Simulation summary

compound, space group, system, theory, result
VMn2O5, No. 62, temperature: 300, Boltzmann equation in r²SCAN+U, "r2SCAN+U BTE mode-averaged phonon linewidth normalized by frequency at 300 K 3.70 %; relative contribution of phonon coherences to the lattice thermal conductivity at 300 K (BTE, r2SCAN+U) 25.70 %"
VMnMg30O32, No. 123, -, Boltzmann equation in r²SCAN+U, r2SCAN+U BTE mode-averaged phonon linewidth normalized by frequency at 300 K 0.78 %
NiLi2O2F, No. 12, "temperature: 300, grain: 50", Boltzmann equation in r²SCAN+U, "r2SCAN+U BTE mode-averaged phonon linewidth normalized by frequency at 300 K 3.24 %; relative contribution of phonon coherences to the lattice thermal conductivity at 300 K (BTE, r2SCAN+U) 5.46 %"
Ti4Ni15O24, No. 164, "temperature: 300, grain: 1", Boltzmann equation in r²SCAN+U, "r2SCAN+U BTE mode-averaged phonon linewidth normalized by frequency at 300 K 1.37 %; relative contribution of phonon coherences to the lattice thermal conductivity at 300 K (BTE, r2SCAN+U) 4.92 %"
MnNaK2O4, No. 11, temperature: 300, Boltzmann equation in r²SCAN+U, r2SCAN+U BTE mode-averaged phonon linewidth normalized by frequency at 300 K 11.35 %
pyrochlore V2Lu2O7, No. 227, -, Boltzmann equation in r²SCAN+U, r2SCAN+U BTE mode-averaged phonon linewidth normalized by frequency at 300 K 13.3 %
VFeCa30O32, No. 123, -, Boltzmann equation in r²SCAN+U, r2SCAN+U BTE mode-averaged phonon linewidth normalized by frequency at 300 K 1.89 %
VMnO4, No. 63, temperature: 300, Boltzmann equation in r²SCAN+U, "r2SCAN+U BTE mode-averaged phonon linewidth normalized by frequency at 300 K 2.70 %; relative contribution of phonon coherences to the lattice thermal conductivity at 300 K (BTE, r2SCAN+U) 6.35 %"
Mn5Cr4O12, P-1, -, Boltzmann equation in r²SCAN+U, r2SCAN+U BTE mode-averaged phonon linewidth normalized by frequency at 300 K 1.03 %
VAl2O5, No. 15, temperature: 300, Boltzmann equation in r²SCAN+U, "r2SCAN+U BTE mode-averaged phonon linewidth normalized by frequency at 300 K 1.28 %; relative contribution of phonon coherences to the lattice thermal conductivity at 300 K (BTE, r2SCAN+U) 4.47 %"
YCu3O8Se2Cl, No. 59, -, Boltzmann equation in r²SCAN+U, r2SCAN+U BTE mode-averaged phonon linewidth normalized by frequency at 300 K 9.46 %
MnCeK2O4, No. 13, temperature: 300, Boltzmann equation in r²SCAN+U, r2SCAN+U BTE mode-averaged phonon linewidth normalized by frequency at 300 K 7.16 %